Computed values

crystal, symmetry, functional, remark, wavenumber of the LO mode at the zone centre [cm-1]
Sc₃CrO₆, "R-3, no. 148", revPBE, the highest of several in any direction, 681